First-principles data

Formula & Space group & Case & Method & Remark & Ionisation energy [eV] & experimental value \\
\hline
Sc₂Te₃(010) surface & P2₁/m, monoclinic & 8.1 Å film & HSE12s & - & 5.9 & - \\
LaZnPO & P4/nmm & (101) surface, 7.3 Å film & r²SCAN & - & 3.0 & - \\
LiLa₂O₃H(010) surface & Immm, orthorhombic & 9.3 Å film & HSE06 & - & 4.3 & - \\
Sn2Zr3Se8 & C2/m & (110) surface, 6.7 Å film & PBEsol & - & 5.1 & - \\
Sr₂CaI₆ & - & two-dimensional crystal & HSE06 & - & 7.6 & - \\
orthorhombic-I ZrO2 & Pbca & (010) surface, 5.0 Å film & PBEsol & - & 7.2 & - \\
CsSrSbBr₆(112̄0) surface & P312, trigonal & 3.8 Å film & LDA & doubtful: the cells may differ in a second way, such as a distortion that only some of them made, so their differences needn't come from the stated change & 6.3 & - \\
In₃Ga₂P₄Sb(010) surface & Cm, monoclinic & 8.2 Å film & r2SCAN+D3(BJ)-ATM & - & 5.4 & - \\
SnZnS₂ & - & two-dimensional crystal & r²SCAN & doubtful & 6.1 & - \\
Hg₃SSe₂(010) surface & Cc, monoclinic & 12.8 Å film & HSEsol & - & 5.9 & - \\
KAsF₆(112̄0) surface & R3̄m, rhombohedral & 7.5 Å film & r²SCAN & - & 10.1 & - \\
Sb₆S₄Se₂Te₃ & - & two-dimensional crystal & HISS & doubtful & 5.4 & - \\
brookite (TiO₂) & - & (010) face, 13.8 Å film & r²SCAN & - & 8.1 & TiO2 (anatase, I41/amd): ionisation energy 7.3 eV (valence band maximum relative to vacuum) \\
ScAgSe₂(001) surface & P2₁2₁2₁, orthorhombic & 13.1 Å film & r2SCAN+SOC & - & 6.1 & - \\
FrOsF₆(112̄0) surface & R3̄, rhombohedral & 4.0 Å film & HSE06 & - & 8.3 & - \\
Ba₂ThAg₂Se₅(010) surface & C2/m, monoclinic & 8.7 Å film & PBEsol & - & 4.5 & - \\
B₂NP(110) surface & Pmc2₁, orthorhombic & 10.0 Å film & HLE17 & - & 6.5 & - \\
BiSF & - & sheet & r²SCAN & doubtful & 7.3 & - \\
SrGeN2 & P21/c & (001) surface, 10.5 Å film & HSE12s+SOC & - & 3.8 & - \\
Cd₂STe(010) surface & Pmc2₁, orthorhombic & 15.0 Å film & MS1 & - & 5.3 & - \\
MgVO₃(010) surface & Cmcm, orthorhombic & 20.3 Å film & r²SCAN & - & 5.2 & - \\
Cs₂GeI₄(100) surface & I4/mmm, tetragonal & 14.5 Å film & PBEsol & - & 4.7 & - \\
Ba2CaUO6 & P21/c & (010) surface, 6.1 Å film & r2SCAN+D3(BJ) & - & 4.8 & - \\
CsAgSnCl₆(112̄0) surface & P312, trigonal & 13.6 Å film & LDA & - & 6.6 & - \\
KBiO2 & C2/c & (100) surface, 15.9 Å film & mTASK & - & 4.9 & - \\
3R-YCuO₂(101̄0) surface & - & 6.1 Å film & HSE06 & - & 5.0 & - \\
LaYGeSe & R3m & (11-20) surface, 8.4 Å film & HSE06 & - & 3.6 & - \\
Ba₂MgF₆ & - & (100)-oriented film, about 8 Å thick (on the ordered crystal's own axes), with H for the outermost F & r²SCAN & - & 4.9 & - \\
HfZrS₂Se₂ & C2/m, monoclinic & two-dimensional crystal, 3 layers & SCAN+rVV10 & - & 6.2 & - \\
AgCuIn₂S₄(100) surface & I4̄2m, tetragonal & 5.6 Å film & HSE06 & - & 6.7 & - \\
SrCaCu₂As₂(112̄0) surface & P3̄m1, trigonal & 8.3 Å film & SG4 & - & 3.4 & - \\
Hf3Zr2S2Se8 & Cm & sheet, 1 layer & rVV10 & - & 5.8 & - \\